First-principles data

* tetragonal MoRuCo2 (P4/mmm), cell parameters taken from TaRuCo2: r2SCAN magnetic moment per atom 0.42 μB/atom
* HfTiSi (F-43m): PBEsol magnetic moment per atom 0.97 μB/atom
* Ru3Al (Fm-3m), on the lattice of Cu3Al: LDA magnetic moment per atom 0.00 μB/atom